Calculated properties

| compound | symmetry | case | method | result |
|---|---|---|---|---|
| Ca3Zn | P-6m2, No. 187 | - | LDA | density of states within about 0.2 eV of the Fermi level 1.183 states/eV per atom |
| Pb3SeTe2 | Immm, No. 71 | +2% biaxial strain parallel to (001), zero out-of-plane strain | PBEsol | energy relative to the unstrained cell 8.381 meV/atom; mean in-plane stress, positive in tension 2.016 GPa |